Computed values

With LDA (VWN), we obtain for TaNb2(001) (space group Fmmm) (14.0-Å-thick slab) (remark: doubtful: it includes the strain energy of another functional's geometry) a surface energy of 2.3 J/m2.

Calculations on the (100) surface of CoFe (space group Cmmm) (9.7 Å film) with LDA (VWN) (remark: doubtful: it includes the strain energy of another functional's geometry) yield a surface energy of 3.2 J/m2.

Calculations on inverse Heusler Mn2RuSi(110) (space group F-43m) (8.1-Å-thick slab) with GGA-PBE (remark: doubtful: it includes the strain energy of another functional's geometry) yield a surface energy of 2.6 J/m2.

With GGA-PBE, we obtain for TiSi(100) (space group Cmmm) (9.1-Å-thick slab) (remark: doubtful: it includes the strain energy of another functional's geometry) a surface energy of 1.5 J/m2.

Calculations on TiW2CN2(11-20) (space group P-6m2) (4.3-Å-thick slab) with r²SCAN yield a surface energy of 3.5 J/m2.

Calculations on the (10-10) surface of HfNb2Zr3C3N3 (space group P31m) (14.3 Å film) with r²SCAN (remark: doubtful: it includes the strain energy of another functional's geometry) yield a surface energy of 3.0 J/m2.

Calculations on WTaO4(100) (space group P-421m) (9.9-Å-thick slab) with SevenNet-l3i5 (machine-learned potential) yield a surface energy of 1.1 J/m2.

Calculations on SnSi2CGe2(11-20) (space group P3m1) (3.8-Å-thick slab) with LDA yield a surface energy of 1.0 J/m2.

With r²SCAN, we obtain for D011 NiAl3(010) (11.0-Å-thick slab) (remark: doubtful: it includes the strain energy of another functional's geometry) a surface energy of 1.7 J/m2.

With rev-vdW-DF2, we obtain for YAl2N3(110) (space group Cmc21) (15.0-Å-thick slab) (remark: doubtful: it includes the strain energy of another functional's geometry) a surface energy of 1.8 J/m2.

Calculations on the (100) surface of TiNiGe (space group Pnma) (9.2 Å film) with GGA-PBE (remark: doubtful: it includes the strain energy of another functional's geometry) yield a surface energy of 2.4 J/m2.

Calculations on TaW2CN2(010) (space group Amm2) (8.8-Å-thick slab) with r²SCAN+rVV10 (remark: doubtful: it includes the strain energy of another functional's geometry) yield a surface energy of 3.0 J/m2.

Calculations on Ti2SiGe3(100) (space group C2) (8.6-Å-thick slab) with PET-OMAD-S (machine-learned potential) yield a surface energy of 1.6 J/m2.

Calculations on YGe3(001) (space group Cmcm) (5.8-Å-thick slab) with PET-OMAD-S (machine-learned potential) yield a surface energy of 1.1 J/m2.

Calculations on Ni2B(100) (space group I4/mcm) (5.0-Å-thick slab) with GGA-PBEsol (remark: doubtful: it includes the strain energy of another functional's geometry) yield a surface energy of 3.0 J/m2.

With GGA-PBEsol, we obtain for the (010) surface of HfZrO4 (space group P21/m) (7.1 Å film) a surface energy of 1.1 J/m2.

Calculations on In3Ga2As5(010) (space group Cm) (4.2-Å-thick slab) with GGA-PBE yield a surface energy of 0.4 J/m2.

With GGA-PBE, we obtain for Co2NiSi6(100) (space group Immm) (7.5-Å-thick slab) (remark: doubtful: it includes the strain energy of another functional's geometry) a surface energy of 1.5 J/m2.

Calculations on the (11-20) surface of BaPbH6 (space group R-3m) (7.2 Å film) with PET-OMat-S (machine-learned potential) yield a surface energy of 0.1 J/m2.

Calculations on NiAgCu2(110) (space group P4mm) (7.6-Å-thick slab) with GGA-PBEsol yield a surface energy of 1.6 J/m2.

Calculations on LiCoPO4(100) (space group I-4) (11.9-Å-thick slab) with GGA-PBEsol (remark: doubtful) yield a surface energy of 0.7 J/m2.

Calculations on C54 TiSi2(100) (space group Fddd) (7.2-Å-thick slab) with LDA (remark: doubtful: it includes the strain energy of another functional's geometry) yield a surface energy of 2.4 J/m2.

With PET-OMat-S (machine-learned potential), we obtain for CoNiB2(010) (space group Amm2) (5.8-Å-thick slab) a surface energy of 2.7 J/m2.

With PET-OMAD-S+D3(BJ) (machine-learned potential), we obtain for TiSiC2(11-20) (space group P3m1) (4.8-Å-thick slab) a surface energy of 2.6 J/m2.

Calculations on Ni2Cu5(100) (space group C2/m) (8.2-Å-thick slab) with GGA-PBE (remark: doubtful: it includes the strain energy of another functional's geometry) yield a surface energy of 2.1 J/m2.

With GGA-PBEsol, we obtain for BeTa2(101) (space group I4/mcm) (3.8-Å-thick slab) a surface energy of 3.0 J/m2.

Calculations on the (11-20) surface of MgZn2O3 (space group P3m1) (9.8 Å film) with r²SCAN+D3(BJ)-ATM yield a surface energy of 1.4 J/m2.

With r²SCAN, we obtain for vacancy-ordered double perovskite Cs2SnI6(111) (20.0-Å-thick slab) a surface energy of 0.1 J/m2.

Calculations on SnO2(0001) (space group P3121) (12.5-Å-thick slab) with SevenNet-0+D3(BJ) (machine-learned potential) yield a surface energy of 0.7 J/m2.

Calculations on SnGeSeTe(11-20) (space group R3m) (8.4-Å-thick slab) with SevenNet-l3i5 (machine-learned potential) yield a surface energy of 0.2 J/m2.

With vdW-DF-C09, we obtain for the (110) surface of TiMoN (space group I41md) (7.4 Å film) (remark: doubtful: it includes the strain energy of another functional's geometry) a surface energy of 3.4 J/m2.

Calculations on the (11-20) surface of HgZnSe2 (space group P3m1) (4.2 Å film) with LDA (remark: doubtful: it includes the strain energy of another functional's geometry) yield a surface energy of 0.3 J/m2.